Calculated properties

rock-salt KCl in No. 225, neutral missing K atom (v_K), Cl-rich limit, 32-atom supercell
functional: PBEsol
remark: doubtful: it includes the strain energy of another functional's geometry
energy of formation: 1.2 eV

Ta5NbN6 in Pmm2, neutral Nb-on-Ta antisite (site 1 of 3), 24-atom cell, from the pure elements
functional: PBEsol
energy of formation: 0.0 eV

HfZr2TiO8 in Pm, neutral Li interstitial, 24-atom cell, from the pure elements
functional: PW91
remark: doubtful: it includes the strain energy of another functional's geometry
energy of formation: 0.4 eV

ordered In0.375Ga0.375Al0.25N in No. 8, neutral missing Ga atom (v_Ga) (site 2 of 3), relative to the pure elements, supercell of 32 atoms
functional: PET-OMat-S+D3(BJ) (machine-learned potential)
energy of formation: 7.0 eV

ScCdInO4 in R3m, neutral Sc-on-Cd antisite, 49-atom cell, from the pure elements
functional: PBE
remark: doubtful: it includes the strain energy of another functional's geometry
energy of formation: -5.5 eV

HfZrCN in No. 123, neutral interstitial N (N_i), relative to the pure elements, supercell of 32 atoms
functional: optB86b-vdW
remark: doubtful: it includes the strain energy of another functional's geometry
energy of formation: 2.7 eV

Pt8GeSi3 in P2/m, neutral Si vacancy (site 1 of 2), 24-atom cell, from the pure elements
functional: PET-OMat-S (machine-learned potential)
energy of formation: 2.5 eV

ordered Ge0.5625Si0.4375 in No. 6, neutral missing Ge atom (v_Ge) (site 5 of 9), Ge-rich limit, 32-atom supercell
functional: LDA
remark: doubtful: it includes the strain energy of another functional's geometry
energy of formation: 2.4 eV

PbSnSTe in R3m, neutral Te vacancy, 28-atom cell, from the pure elements
functional: PET-OMat-S (machine-learned potential)
energy of formation: 1.7 eV

InGa2AlS6 in R3, neutral Li interstitial, 30-atom cell, from the pure elements
functional: LDA
energy of formation: -1.1 eV

PtSSe in No. 164, neutral interstitial H atom (H_i), relative to the pure elements, supercell of 24 atoms
functional: rVV10
remark: doubtful: it includes the strain energy of another functional's geometry
energy of formation: 0.9 eV

C11b Hf2Cu, neutral interstitial H atom (H_i), Cu-rich chemical potentials, 27 atoms per supercell, biaxial ε∥ = -0.8% in (001)
functional: r2SCAN
energy of formation: -0.5 eV